Simulation summary

r2SCAN ΔSCF on HSE06 geometries predicts that a Ge atom (bonded to 3 O at 1.86 to 1.92 Å; 0.0 Å from the defect's centre; 3.4 Å into the amorphous GeO2 from the interface) at a Ge dangling bond (backed by three O) (charge -1; 3.4 Å into the amorphous GeO2 from the interface) in a stack of GeO2/Ge(001) stack (remark: atoms' shifts narrowly missed their lab check; one small model of the interface; includes this model's interface dipole) has a BE(Ge 2p) − mean BE(Ge 2p inside defect-free Ge) of -0.43 eV.
ωB97X-V gives an intermediate minimum on the potential energy surface for the gas-phase ligand exchange WO(CH3)3F + Al(CH3)3 → WO(CH3)4 + Al(CH3)2F (in the singlet state, with the new bonds and those yet to be cleaved) a q_Hirshfeld (first reactant fragment) of 0.03 e.
RPBE//rev-vdW-DF2 predicts that CH3CHOH adsorbed on Ru(0001) precovered with 2.0 CH2CHCHCH2 per nm² (1.02 nm² cell) (remark: the same calculation in rev-vdW-DF2 missed its lab check on clean surfaces) has an E_f [CH4(g)/H2O(g)/H2(g) reference] of 2.77 eV and an adsorption energy penalty vs. the clean surface (positive = weaker binding) of 0.31 eV.
TASK on r2SCAN geometries gives GaSb (F-43m) with Ge on 6.25% of the Ga sites (1.1×10²¹ cm⁻³) (periodic array of neutral dopants, at the undoped r2SCAN+rVV10 lattice, no spin-orbit coupling) (remark: the same calculation in HSE06 missed its lab check) a calculated change in E_g with doping (host-like valence edge to host-like conduction edge) of -0.250 eV.
HISS predicts that O_As in gallium arsenide (μ_tot(q = 0) = 1 μB, μ_tot(q = -1) = 0 μB) (remark: one charge is never the lowest (negative U); this method missed its lab check) has a charge-state transition level (0/-) referenced to the VBM of 1.15 eV and a charge-state transition level (0/-) under the CBM of 0.57 eV. Experiment gives GaAs (F-43m) a defect level below the conduction band of 825 meV (for O, deep acceptor, O on As site (EL-0)).
DFT-HSE06 predicts that Hg_Sn in rutile tin dioxide (P42/mnm) (charge -1, spin 1/2, about C2h symmetry, nucleus: Sn with 6 O at 2.03 to 2.08 Å, 3.74 Å from the atom with the most spin, mean of 4 alike) has a Voronoi spin population of the atom of 0.001 electrons, a net s-electron spin within the atom's projector augmented-wave sphere of -0.001 electrons, a d-orbital spin population in the atom's PAW sphere of 0.003 electrons and a f-orbital spin population in the atom's PAW sphere of 0.001 electrons.
PBEsol on r2SCAN geometries gives an O vacancy (3.9 Å into the amorphous ZrO2 from the electrode's outer plane; nearest its centre are O at 0.6 Å, Zr at 1.9 Å and Zr at 2.1 Å) in a stack of TiN(001)/a-ZrO2/TiN(001) MIM structure with 5.2 added oxygen atoms per nm² (remark: atoms' shifts narrowly missed their lab check; one small model of the interface; includes a wider rearrangement of the stack; atoms move off their sites; the defect has rebonded away from its first site) a defect-induced initial-state O 1s core-level shift for one atom 3.5 Å from the defect center of -0.18 eV, a defect-induced initial-state Zr 3d core-level shift for one atom 3.5 Å from the defect center of 0.18 eV, a defect-induced initial-state Zr 3d core-level shift for one atom 3.6 Å from the defect center of -0.32 eV and a defect-induced initial-state O 1s core-level shift for one atom 3.6 Å from the defect center of 0.29 eV.
DFT-r2SCAN predicts that an extra Pt atom in amorphous HfO2 (charge +1, Fermi level at mid-gap, mean over cells' lowest sites) (remark: not checked against measurements; a learned potential made the glass; the glass settled further in some cells) has an insertion energy relative to bulk Pt of 2.83 eV and a solution energy relative to a free Pt atom of -2.83 eV.
DFT-r2SCAN gives potassium diffusion by exchange with a vacancy in hafnium nitride (Fm-3m) (substitutional on the Hf site, paired with V_Hf) (remark: not checked against measurements) a binding energy of the solute–vacancy pair (positive values mean binding) of 0.00 eV.
r2SCAN molecular dynamics gives the recoil ejection of N from the surface of initially adsorbate-free Mo(110) slab with N added at an areal density of 4.8 nm⁻² (nitrogen at the very top of the slab, attached through 3 N–Mo bonds, recoiling perpendicularly outward, 0 K, 0.84 nm² cell) (remark: this method missed its lab check on differences between elements' cohesive energies) an energy threshold for recoil-induced ejection (E_thr) of 7.41 eV and a threshold recoil energy normalized to the frozen-atom removal energy of 1.04.
DFT-HSE06 gives S_O in monoclinic zirconia (charge +3, spin 1/2, on the O site with 3 Zr at a mean 2.09 Å, about C1 symmetry, nucleus: Zr with 6 O at 2.03 to 2.30 Å and 1 S at 2.98 Å, 2.98 Å from the atom with the most spin) (remark: this charge is never the stable one; the isotropic part is numerically unsure by about 3 MHz; the isotropic part lacks core polarization) a ⁹¹Zr isotropic hyperfine coupling constant of -0.75 MHz.
DFT-r2SCAN predicts that an O vacancy near the interface of SiO2 on the polar faces of 4H-SiC (3.1 Å into the amorphous SiO2 from interface 1, the Si face, (0001), of 4H-SiC against SiO2) (remark: one site in one model; shallow levels aren't counted) has a stable charge state at the VBM of 4H-SiC of 2 e and a most stable charge state when E_F lies at the CBM of 4H-SiC of 0.00 e.